- *CH₃CH(CH₃)CHC(CH₃)CH₃ → *CH₃C(CH₃)CHC(CH₃)CH₃ + *H over Ru(0001): optB88-vdW//rev-vdW-DF2 (remark: the same calculation in rev-vdW-DF2 missed its lab check) activation barrier from the adsorbed reactant 0.25 eV, energy of the transition state relative to the gas-phase reactant -1.03 eV
- the reaction BH3* → BH2* + H* on Mo(111): RPBE//rev-vdW-DF2 activation barrier from the adsorbed reactant 0.27 eV, energy of the transition state relative to the gas-phase reactant -2.02 eV